| Formula | Symmetry | Functional | Intrinsic coercive electric field Ec [MV/cm] |
|---|---|---|---|
| Ba₃SrTi₄O₁₂ | I4mm | a switching path (energies and Berry phases in r²SCAN) | 2.1 |